B1WC predicts that F substituting for O (1-fold site) in VMoO₅ in P4/n (10% F substitution) has a calculated gap between filled and empty levels of 0.000 eV, a net spin moment of the cell of 3 μB and a largest spin moment on one atom of 1.849 μB.

DFT-r2SCAN gives a neutral vacancy on the Se sublattice (next to 1 Ga and 3 V) in V₃FeGaSe₈ in R3m (26-atom supercell, referenced to the pure elements) (remark: doubtful) a formation energy of 1.92 eV.

SCAN+rVV10 gives the (1 0 1) Zr₄AuGe surface in P4/mcc (film thickness 4.2 Å) a work function of 3.87 eV.

M06 predicts that orthorhombic BeSiN2 in Pna21 has a calculated widest gap near the Fermi level of 7.760 eV and a calculated gap between filled and empty levels of 7.760 eV.